DFT results

* gallium(III) antimonide (GaSb) (F-43m, cubic), in shear on (111) along [-1-12], other stresses relaxed: RPBE true shear stress (at 1.4% shear strain) 0.34 GPa, true shear stress (at 3.5% shear strain) 0.86 GPa, true shear stress (at 7% shear strain) 1.76 GPa, true shear stress (at 10.5% shear strain) 2.68 GPa, true shear stress (at 14% shear strain) 3.50 GPa, true shear stress (at 17.5% shear strain) 4.22 GPa